Calculated properties

r2SCAN+rVV10 run on CdMg3S4 (P-43m, No. 215) finished: atomic volume = 23.0 A^3/atom
r²SCAN run on Mn6Zn2CN (P4/mmm), (001) surface finished: surface energy σ = 1.34 J/m^2
optB86b-vdW run on Pd2Se3 (Pmmn) finished: formation energy = -0.25 eV atom⁻¹
r²SCAN run on Pd3B (Pnma, No. 62) finished: shear modulus = 56 GPa, E-modulus = 154 GPa
HSE06 run on Cu3ErSe3 (P-31m, No. 162) (remark: 4f levels left out) finished: computed energy gap = 2.01 eV
r2SCAN+rVV10 run on Bi16Ge16RuTe47 (P1, No. 1) finished: atomic volume = 33.4 A^3/atom
PBEsol run on GaCuHf (P6_3/mmc, No. 194) finished: magnetization M = 0.00 μB per atom
HSE06 run on Li4GeS4 (Pnma) finished: computed energy gap = 3.61 eV [lab value: band gap = 4.13 eV (orthorhombic)]
r2SCAN+rVV10 run on CsSCN(110) slab (Pnma, No. 62) finished: surface energy σ = 0.26 J/m^2
r²SCAN run on NiPrGe3(111) slab (Cmmm, No. 65), no spin finished: surface energy σ = 1.15 J/m^2
PBEsol run on SnAg2Sr2 (C2/c, No. 15), compare: mixture finished: PBEsol equilibrium volume = 26.83 A^3/atom, PBEsol formation energy = -0.465 eV atom⁻¹
r²SCAN run on Mg2Sc3CrS8 (R-3m) finished: computed energy gap = 1.89 eV